orthorhombic ScPtGa [Pnma] was studied in r2SCAN, where its average Bader charge of Sc equals 1.65 e, its average Bader charge of Pt equals -1.83 e and its average Bader charge of Ga equals 0.18 e.
NaYbF4 [P1] was studied in r2SCAN, where its average Bader charge of Na equals 0.91 e, its average Bader charge of Yb equals 2.35 e and its average Bader charge of F equals -0.82 e.
Ca2PdAs2 [C2/m] was studied in r2SCAN, where its average Bader charge of Ca equals 1.42 e, its average Bader charge of Pd equals -0.74 e and its average Bader charge of As equals -1.05 e.
Within r2SCAN+rVV10, monoclinic Cu2CdSnTe3S [Cm] is found to have an average Bader charge of Cu of 0.31 e, an average Bader charge of Cd of 0.65 e, an average Bader charge of Sn of 0.93 e, an average Bader charge of Te of -0.45 e and an average Bader charge of S of -0.87 e.
Within r2SCAN, tetragonal ordered Mg0.75Zn0.25In3 [P4/mmm] is found to have an average Bader charge of Mg of 1.44 e, an average Bader charge of Zn of -0.06 e and an average Bader charge of In of -0.35 e.
monoclinic La6TeSe3S2 [C2/m] was studied in r2SCAN+rVV10, where its average Bader charge of La equals 1.53 e, its average Bader charge of Te equals -1.43 e, its average Bader charge of Se equals -1.51 e and its average Bader charge of S equals -1.63 e.
Within r2SCAN+U, monoclinic Ba2CoTeO6 [C2/m] is found to have an average Bader charge of Ba of 1.62 e, an average Bader charge of Co of 1.42 e, an average Bader charge of Te of 3.38 e and an average Bader charge of O of -1.34 e.
Within r2SCAN, cubic NpNi [Fd-3m] is found to have an average Bader charge of Np of 0.48 e and an average Bader charge of Ni of -0.48 e.
tetragonal Rh2MnGe [P4/mmm] was studied in r2SCAN, where its average Bader charge of Rh equals -0.60 e, its average Bader charge of Mn equals 0.90 e and its average Bader charge of Ge equals 0.30 e.
Within r2SCAN, monoclinic Na3Ho2ErS6 [C2/m] is found to have an average Bader charge of Na of 0.87 e, an average Bader charge of Ho of 1.97 e, an average Bader charge of Er of 1.97 e and an average Bader charge of S of -1.42 e.
Within r2SCAN+rVV10, TlAg3TiSe4 [P-43m] is found to have an average Bader charge of Tl of 0.64 e, an average Bader charge of Ag of 0.28 e, an average Bader charge of Ti of 1.62 e and an average Bader charge of Se of -0.78 e.
Y5MgAu6 [Immm] was studied in r2SCAN, where its average Bader charge of Y equals 1.75 e, its average Bader charge of Mg equals 1.52 e and its average Bader charge of Au equals -1.71 e.